| Crystal | Case | Method | Remark | Result |
|---|---|---|---|---|
| AlN(0001), with OH on three in four of the top Al atoms and H2O on the rest | N atom (in C8H26HfN4; bonded to 2 C and Hf; one of 2 alike) of reacted Hf(NMe2)4 (turned into C8H26HfN4 (with H2 from the slab, on O)), coverage 1.00 per nm² | HSE06 ΔSCF on r2SCAN+rVV10 geometries | not checked against measurements; the slab has an unscreened polarization field; the surface is metastable, as it has a lower form; other products may be lower | N 1s binding energy shift relative to N bonded to 2 C and one Hf in gas-phase TDMAH 0.72 eV |
| a-InGaZnO (In:Ga:Zn = 3:1:1) | O atom (bonded to 4 In; 2.41 Å from the defect) at an O vacancy with one H 3.4 Å away (charge -1; as H on metal; the missing O was bonded to 2 In, 1 Ga and 1 Zn; the metals nearest to the vacant site are In at 1.9 Å, In at 1.9 Å, In at 2.5 Å, Zn at 2.5 Å and Ga at 3.3 Å) | r2SCAN meta-GGA | not checked against measurements; a learned potential made the glass; metals trap two of the electrons, and in HSE06 such forms are almost never as stable as charge +1; without the cell's charged background, about 0.2 eV higher per unit of positive charge; with the core hole its sign may differ | O 1s BE shift (initial state only) vs. mean O BE of the defect-free film 0.12 eV; initial-state contribution to the O 1s binding energy shift, referenced to the same atom with no defect present 0.01 eV |